Simulation summary

Cu5NiPt4 (#12), (100) surface plane, slab thickness = 13.0 Å / DFT (PBEsol) / density of electronic states g(E) within roughly 0.2 eV on either side of the Fermi level 0.874 states/eV per atom / electron spin polarization in an energy window around EF -20.99 % / largest local magnetic moment (spin contribution) 0.653 μB
ZrYN2 (#166) / DFT-LDA / density of electronic states g(E) within roughly 0.2 eV on either side of the Fermi level 0.237 states/eV per atom / average Fermi velocity 8.316 10⁵ m/s
TiSn2S2Se4 (C2/m), sheet, 1 layer / rVV10 / density of electronic states g(E) within roughly 0.2 eV on either side of the Fermi level 0.227 states/eV per atom
Ag3Pt, (11-20)-oriented slab, ~8 Å thick ({110} of the parent cubic lattice) / HSE06 hybrid DFT (remark: doubtful) / density of electronic states g(E) within roughly 0.2 eV on either side of the Fermi level 0.289 states/eV per atom
Co5Zr4Sc (#123) / DFT (PBEsol) / density of electronic states g(E) within roughly 0.2 eV on either side of the Fermi level 0.883 states/eV per atom / electron spin polarization in an energy window around EF 1.64 % / modulus of rigidity (Hill average) 44.54 GPa / Young's modulus E in the Hill approximation 120.4 GPa / C11 198.8 GPa / C12 101.7 GPa
AlCu2Ba (#59), (010) surface plane, slab thickness = 13.9 Å / TM (remark: doubtful) / density of electronic states g(E) within roughly 0.2 eV on either side of the Fermi level 0.600 states/eV per atom
Co5V2Ta (#139), (100) surface plane, slab thickness = 9.0 Å / DFT (PBEsol) / density of electronic states g(E) within roughly 0.2 eV on either side of the Fermi level 1.314 states/eV per atom
Al2FeMn (#119), (100) surface plane, slab thickness = 7.2 Å / TASK / density of electronic states g(E) within roughly 0.2 eV on either side of the Fermi level 0.313 states/eV per atom / electron spin polarization in an energy window around EF -14.68 % / largest local magnetic moment (spin contribution) 3.931 μB
Ag5Sc4Mg (#123), (101) surface plane, slab thickness = 9.8 Å / HSEsol / density of electronic states g(E) within roughly 0.2 eV on either side of the Fermi level 0.568 states/eV per atom
AgPd2Hf (#123), (110) surface plane, slab thickness = 7.2 Å / N12 (remark: doubtful) / density of electronic states g(E) within roughly 0.2 eV on either side of the Fermi level 0.434 states/eV per atom
InIrY2 (#123), (110) surface plane, slab thickness = 12.1 Å / HISS (remark: doubtful) / density of electronic states g(E) within roughly 0.2 eV on either side of the Fermi level 0.475 states/eV per atom
NiSrSi (#198), (001) surface plane, slab thickness = 9.4 Å / HSE06 hybrid DFT / density of electronic states g(E) within roughly 0.2 eV on either side of the Fermi level 0.465 states/eV per atom
Ni3Cu (P4/mmm), (110) surface, 3.5 Å film / r²SCAN+SOC / density of electronic states g(E) within roughly 0.2 eV on either side of the Fermi level 1.188 states/eV per atom / largest local magnetic moment (spin contribution) 0.809 μB / max. abs. orbital moment on a single atom 0.070 μB
MgPb2Sn2S5 (R3m) / r²SCAN+SOC / density of electronic states g(E) within roughly 0.2 eV on either side of the Fermi level 0.018 states/eV per atom
Ti4N5 (#87) / HSE06 hybrid DFT / density of electronic states g(E) within roughly 0.2 eV on either side of the Fermi level 0.181 states/eV per atom
ZnRu4Ti3 (#166), (11-20) surface plane, slab thickness = 6.4 Å / HSE06 hybrid DFT / density of electronic states g(E) within roughly 0.2 eV on either side of the Fermi level 0.444 states/eV per atom
FeB-type ZrGe, (001) surface plane, slab thickness = 13.4 Å / DFT (PBEsol) / density of electronic states g(E) within roughly 0.2 eV on either side of the Fermi level 0.524 states/eV per atom
C14 V2Ta, (10-10) surface plane, slab thickness = 13.1 Å / r2SCAN meta-GGA / density of electronic states g(E) within roughly 0.2 eV on either side of the Fermi level 0.930 states/eV per atom
In2IrBa (#63) / r²SCAN+SOC / density of electronic states g(E) within roughly 0.2 eV on either side of the Fermi level 0.504 states/eV per atom
MoW4Ta3 (#123), (110) surface plane, slab thickness = 4.5 Å / r2SCAN meta-GGA / density of electronic states g(E) within roughly 0.2 eV on either side of the Fermi level 1.343 states/eV per atom
Ga6RhSr2, (10-10)-oriented slab, ca. 10 Å thick, in the ordered crystal's own setting, outermost Ga sites occupied by In / DFT (PBEsol) / density of electronic states g(E) within roughly 0.2 eV on either side of the Fermi level 0.496 states/eV per atom
SnPt8 (#139), (110) surface plane, slab thickness = 11.8 Å / DFT (PBEsol) / density of electronic states g(E) within roughly 0.2 eV on either side of the Fermi level 1.130 states/eV per atom
NiIr (#141), (001) surface plane, slab thickness = 5.6 Å / r²SCAN+rVV10 / density of electronic states g(E) within roughly 0.2 eV on either side of the Fermi level 1.626 states/eV per atom
TiZr2N (#71), (100) surface plane, slab thickness = 8.2 Å / r2SCAN meta-GGA / density of electronic states g(E) within roughly 0.2 eV on either side of the Fermi level 0.928 states/eV per atom